[LAK on r2SCAN geometries] amorphous multicomponent oxide with In, Ga and Zn cations in a mole ratio of 1:4:1, O atom (bonded to 3 In and 1 Ga; 2.68 Å from the defect) at an O vacancy (charge 0; the missing O was bonded to 3 In and 1 Ga; nearest metals Ga at 1.6 Å, In at 1.8 Å, In at 2.6 Å, In at 2.7 Å and Ga at 3.2 Å) (remark: such values missed their lab check; a learned potential made the glass): oxygen-17 quadrupolar coupling C_Q = 1.38 MHz
[rev-vdW-DF2] unmodified copper (100), ordered monolayer of the alcohol C18H38O (R-OH → RO* + ½ H2, R = octadecyl), 3.94 molecules per nm², 1 per cell (remark: this kind of calculation missed its lab check; such changes were mostly too negative): ΔWF upon coating = -0.68 eV
[DFT-PBEsol] α-cristobalite SiO2(101) with 4.9 single silanols per nm², band of the symmetric Hf-Cl stretch of Cl bonded to Hf (mixed with the skeletal bend at Hf bonded to three Cl and three O; one mode per cell) at the reacting site after the step Ta-O-H* + HfCl4 → Ta-O-HfCl3* + HCl (earlier: TaCl5 binds at O-H and loses Cl as HCl, then H2O replaces the grafted group's Cl with OH, releasing HCl (four times)), 1.6 nm² cell (remark: such values missed their lab check in r2SCAN+rVV10; the product may have lower forms; less sure, as it couples to atoms that were held): harmonic vibrational wavenumber ν̃ = 330 1/cm
[PBE0-D3(BJ)//ωB97X-D3(BJ)] bimolecular gas-phase exchange Rh(CH₂CHCH₂)₃ + Zn(C₂H₅)₂ → Rh(CH₂CHCH₂)₂(C₂H₅) + Zn(CH₂CHCH₂)(C₂H₅) (remark: not checked against measurements): 298 K reaction enthalpy = 52.9 kJ/mol
[rev-vdW-DF2] atomic O adsorbed on Ir(211) precovered with 1.6 (EtCp) per nm², 1.82 nm² cell: smallest bond length between O of the adsorbate and Ir of the surface = 1.92 Å
[DD-RSH-CAM] orthorhombic ordered Mg₀.₅Zn₀.₅O (Pmc2₁), Li_Zn, an ordered alloy: minimum Li–O interatomic distance in charge state +1 = 1.86 Å, lithium displacement from the lattice site in the +1 charge state = 0.29 Å, minimum Li–O interatomic distance in charge state 0 = 1.90 Å, lithium displacement from the lattice site in the 0 charge state = 0.37 Å, minimum Li–O interatomic distance in charge state -1 = 1.99 Å, lithium displacement from the lattice site in the -1 charge state = 0.01 Å
[RPBE on rescaled rev-vdW-DF2 geometries] Ir-doped stepped Rh(211) (one dopant atom on the Rh site 0.7 Å below the surface) (remark: the same calculation in rev-vdW-DF2 missed its lab check on pure metals): substitutional formation energy E_form (Ir supplied by solid iridium, Rh removed to solid rhodium) = 0.01 eV, energy change on moving the impurity to this site from an equivalent site 4.5 Å below the surface = 0.09 eV
[harmonic transition-state theory on optB88-vdW//rev-vdW-DF2] reaction Ta((CH3)3CN)(N(CH3)2)2(NH2)* → Ta((CH3)3CN)(N(CH3)2)2* + NH2* on N-terminated ε-TaN(10-11) (remark: the same calculation in rev-vdW-DF2 missed its lab check on barriers; the barrier may be far too high, as the path may not begin at the reactant's lowest pose): log10 of the forward rate constant in s⁻¹ at 200 °C = 4.3, log10 of the forward rate constant in s⁻¹ at 300 °C = 6.0, log10 of the forward rate constant in s⁻¹ at 400 °C = 7.1, log10 k_b (s⁻¹ per site, unit coverages) at 300 °C = -5.3
[r2SCAN+rVV10] borosilicate glass with four B to 15 Si (modelled as Si30B8O72), reaction B-O + H2 → B-H + H-O of one molecule with one B-O bond, at one 1.36 Å bond picked as typical, with the attacked B bonded to 3 O, and the leaving O to 1 B and 1 Si at an angle of 125° to the bond, in the product (remark: the glass is a bond-switching model; the attacked bond doesn't fully break): distance between the attacked B and the leaving O = 1.65 Å, r(B_attacked–H_mol) for the molecule's attacking atom = 1.21 Å, interatomic distance between the reacting molecule's attacking H and the migrating H = 2.66 Å, d(O_leaving–H_transferred) = 0.98 Å
[r2SCAN+rVV10] perovskite cell of 8 BaTiO₃ units with co-substitution of 2 Ba by Bi and 2 Ti by Sc, one quasi-random cell, stress-free, space group Cm (remark: not checked against measurements): O-projected weight of the valence band edge = 0.98, Ti character of the CBM = 0.87, O character of the CBM = 0.06, Sc character of the CBM = 0.05
[DFT (r2SCAN)] ordered Hf₀.₅Zr₀.₅O₂ (Pc), Hᵢ-La_Zr pair, polar orthorhombic phase, Hf and Zr in alternate (001) planes, charge 0, C1 symmetry, local vibrational mode: the highest of 2, mainly a stretch of O-H: ω_harm = 3586 1/cm, harmonic frequency with the defect's H replaced by D = 2607 1/cm, harmonic vibrational frequency with ¹⁸O substituted for ¹⁶O at an O site 0.97 Å from the defect H atom = 3575 1/cm
[r2SCAN-D4/SMD//B3LYP-D4] SiF₃–OSiH₃ + H₃O⁺(aq) (Si–O acid hydrolysis, SiO₂ cluster model), no further explicit waters, etchant at 1 mol/L, associative path (remark: this method missed its lab check; a structure keeps a stray imaginary mode; with so few waters the separated reactants lie too high, so the etchant seems too reactive): Gibbs free energy of the reactant complex relative to the separated reactants at 25 °C = 29.5 kJ/mol
[HSE06 at r2SCAN's lattice] InP (indium phosphide), Si_In-O_P pair, charge 0, Cs symmetry, local vibrational mode: the 2nd highest of 8, an asymmetric P-Si-P stretch: harmonic frequency calculated in the 64-atom host supercell with one k-point = 451 1/cm
[ωB97M-V//ωB97X-D3(BJ)] gaseous VCl3(OSiMe3), name: trichloro(trimethylsiloxo)vanadium (remark: not checked against measurements): adiabatic IP = 8.50 eV, vertical EA = 2.86 eV, electron affinity E(optimized neutral) − E(optimized anion) = 3.61 eV
[DFT (r2SCAN)] MgZnO₂ in space group Pmc2₁ with 3.12% Nb substitution on the Mg sublattice, 6.6×10²⁰ cm⁻³, ordered alloy, periodic array of neutral dopants, at the undoped r2SCAN lattice, no spin-orbit coupling (remark: not checked against measurements): E − E_VBM of the second-lowest majority-spin Nb d level in the conduction band, band average = 4.99 eV, minimum energy of the second-lowest majority-spin Nb d band within the conduction band, measured from the valence-band edge = 4.85 eV, top of the second-lowest majority-spin Nb d level in the conduction band above the valence band edge = 5.44 eV, electron occupancy of the next-to-lowest majority-spin Nb d level lying in the conduction band = 0.0 %, share on Nb of the second-lowest majority-spin Nb d level in the conduction band = 56 %
[DFT (r2SCAN)] a-InGaO (In:Ga = 1:1), Ga atom (bonded to 4 O; 3.45 Å from the defect) at interstitial H (charge -1; as a hydroxyl; nearest metals Ga at 2.6 Å, In at 2.6 Å, In at 2.6 Å, Ga at 3.1 Å and In at 3.2 Å) (remark: not checked against measurements; a learned potential made the glass; it may ionize in a larger cell; metals trap two of the electrons, and in HSE06 such forms are almost never as stable as charge +1; includes a lasting rearrangement of the glass; without the cell's charged background, about 0.2 eV higher per unit of positive charge; with the core hole its sign may differ): Ga 1s BE shift (initial state only) vs. mean Ga BE of the defect-free film = 0.32 eV, Ga 1s binding energy shift without final-state effects, relative to the same atom in the absence of the defect = 0.08 eV
[DFT (r2SCAN)] interstitial H near the interface of amorphous Y2O3 on amorphous SiO2, 2.0 Å into the amorphous SiO2 from interface 1, bonded to 1 O at charge +1, bonded to 1 Si at charge -1 (remark: one site in one model; a metastable level in HSE06; includes a wider rearrangement of the stack; the H stays a proton, with its electrons on the stack's own atoms; the same calculation in HSE06 missed its lab check): E_t − E_v (+1/0), a-Y₂O₃ = 4.11 eV
[r2SCAN with semicore states] a-GaZnO (Ga:Zn = 1:5), O atom (bonded to 2 Ga and 1 Zn at 1.83 to 2.07 Å), defect-free, quenched sample 7 (remark: such values missed their lab check; a learned potential made the glass): oxygen-17 quadrupolar coupling C_Q = 5.49 MHz
[r2SCAN+rVV10] α-germanium selenide (Pnma), Pdᵢ: minimum Pd–Ge interatomic distance in charge state +2 = 2.35 Å, minimum Pd–Ge interatomic distance in charge state +1 = 2.37 Å, minimum Pd–Ge interatomic distance in charge state 0 = 2.38 Å
[DFT (r2SCAN)] amorphous In-Ga oxide (In:Ga = 3:1), In atom (bonded to 5 O; 2.74 Å from the defect) at an O vacancy holding one H (charge +1; as H on metal; the missing O was bonded to 3 In and 1 Ga; nearest metals In at 2.0 Å, In at 2.4 Å, Ga at 2.5 Å, In at 2.6 Å and In at 2.8 Å) (remark: such values missed their lab check, which had only other elements; a learned potential made the glass; includes a lasting rearrangement of the glass; the sign means little, as η is near 1): ¹¹⁵In quadrupole coupling C_Q (eQV_zz/h) = 152 MHz, quadrupole asymmetry parameter η = 0.96
[rev-vdW-DF2] reaction CN* → C* + N* on Si-terminated HfSi(210) (axes b < c < a) (remark: not checked against measurements; the surface itself rearranges): ΔE_r (each adsorbed species calculated separately) = -0.23 eV
[G0W0@ωB97X-D3(BJ)//ωB97X-D3(BJ)] gaseous RhCl2Br, name: bromodichlororhodium (remark: not checked against measurements; a ground state's spin is unsure): E_B of occupied level 1 (numbered from the HOMO, degenerate levels grouped) = 10.0 eV, E_B of occupied level 2 (numbered from the HOMO, degenerate levels grouped) = 10.1 eV, E_B of occupied level 3 (numbered from the HOMO, degenerate levels grouped) = 10.3 eV, E_B of occupied level 4 (numbered from the HOMO, degenerate levels grouped) = 11.1 eV, E_B of occupied level 5 (numbered from the HOMO, degenerate levels grouped) = 11.7 eV, E_B of occupied level 6 (numbered from the HOMO, degenerate levels grouped) = 12.0 eV
[HSE06 (partly with r2SCAN force constants) + Boltzmann transport (3- and 4-phonon and isotope scattering)] rhombohedral ZnInGaO₄ (indium gallium zinc oxide) (R3m), ordered model (remark: not checked against measurements; the real, disordered material conducts heat much less well): lattice thermal conductivity along the c axis at 300 K = 17.8 W/mK
[DFT (r2SCAN)] V at the [1-10] Σ19 (116) symmetric tilt grain boundary in bcc Mo, substituting for Mo 3.3 Å from the boundary plane, one solute atom per 0.61 nm² (remark: this method missed its lab check): segregation energy ΔE_seg from a bulk Mo substitutional site (negative if bound) = 0.02 eV
[hybrid DFT (HSE06)] AlN (aluminum nitride), Si_Al-S_N pair, charge +1, spin 1/2, about Cs symmetry, nucleus: Al with 4 N at 1.87 to 1.90 Å, 4.94 Å from the atom with the most spin, mean of 2 alike: ²⁷Al quadrupolar coupling constant = 1.95 MHz, η = 0.36, Voronoi spin population of the atom = 0.007 electrons, s-orbital spin population in the atom's PAW sphere = 0.003 electrons, integrated p spin density inside the atomic PAW sphere = 0.002 electrons
[HSE06 on r2SCAN geometries] amorphous multicomponent oxide with In, Ga and Zn cations in a mole ratio of 3:2:1, Zn atom (bonded to 4 O and 1 H; to 4 O without the defect; 2.08 Å from the defect) at interstitial H (charge -1; as H on metal; nearest metals In at 1.8 Å, Zn at 2.1 Å, Ga at 2.7 Å, Zn at 3.1 Å and Ga at 3.5 Å) (remark: such values missed their lab check; a learned potential made the glass; usually not the lowest form at this charge): ⁶⁷Zn NMR quadrupolar coupling parameter C_Q = 23.9 MHz
[LAK on r2SCAN geometries] a-InZnO (In:Zn = 2:1), O atom (bonded to 2 In and 2 Zn; 3.91 Å from the defect) at interstitial H (charge +1; as a hydroxyl; nearest metals In at 2.6 Å, In at 2.7 Å, In at 3.0 Å, In at 3.1 Å and In at 3.1 Å) (remark: such values missed their lab check; a learned potential made the glass; includes a lasting rearrangement of the glass): oxygen-17 quadrupolar coupling C_Q = -2.86 MHz
[ωB97M-V/C-PCM//B3LYP-D4] aqueous cleavage of the Al-O bond of Al(OH)2(H2O)-OSi(OH)3 (a cluster model of a silicate of Al) by acetic acid, 3 further explicit waters, etchant at 1 mol/L, an alternative to the lowest path found, a path on which the metal first binds the new group (remark: this method missed its lab check; the metal has fewer neighbors than in many solids, so may react far more easily than its film; the metal may hold too few waters; ωB97M-V's barriers on metals are below measured ones; forms with a further bridge, which can be much lower, were left out): Gibbs energy of activation at 25 °C taken as the largest increase from the reactants or any preceding minimum = 58.8 kJ/mol
[rev-vdW-DF2] surface step Ni(CH₂CHCH₂)* + H* → Ni* + CH₃CHCH₂* on the Ni(111) surface (remark: this method puts whole depositions too far uphill): ΔE_r (each adsorbed species calculated separately) = 0.36 eV
[r2SCAN on HSE06 geometries] polar orthorhombic hafnium oxide (Pca2₁), Va_O-Sr_Hf pair, charge +1, spin 1/2, on the O site with 3 Hf at a mean 2.10 Å, about C1 symmetry, nucleus: Sr with 7 O at 2.30 to 2.72 Å, part of the defect, 2.67 Å from the atom with the most spin (remark: this charge is never the stable one; the electron may be partly the host's own): electric quadrupole coupling constant of strontium-87 = -124 MHz, Voronoi spin population of the atom = 0.007 electrons
[ωB97X-D3(BJ)] homogeneous gas-phase protolytic reaction between SiI₂(OCH₃)₂ and HI producing SiI₃OCH₃ and CH₃OH: internuclear separation of the reacting Si–O bond in the first reactant = 1.61 Å, Si–O Mayer bond order in the first reactant (reacting bond) = 1.31, q(Si) (Hirshfeld, reactant 1) = 0.38 e, d(H–I) of the reacting bond in the second reactant = 1.61 Å, Mayer bond index for the H-I bond that reacts in the second reactant = 0.99
[RPBE on r2SCAN geometries] HfB2 (P6/mmm), Ag migration by the vacancy mechanism, on Hf's site, paired with a vacancy of Hf (remark: not checked against measurements; activation energies built on it missed their lab check): E_m in the (001) plane = 4.88 eV, upper-bound activation energy for migration in three dimensions = 8.55 eV, highest saddle-point energy for solute jumps, relative to the most stable solute–vacancy pair = 0.59 eV